{"formula": "Ag at the Σ9 (114)[1-10] symmetric tilt grain boundary in bcc Mo", "case": "substituting for Mo, 2.37 solute atoms per nm²", "xc": "LAK + Landauer transport", "remark": "the same calculation in r2SCAN missed its lab check on pure metals' clean boundaries; may not be converged", "RA_doped − RA_clean [fΩ m²]": 0.042, "RA [fΩ m²]": 1.00, "mean electron reflection probability [%]": 54.2, "Landauer conductance per unit cross-sectional area [×10¹⁵ S/m²]": 0.5420}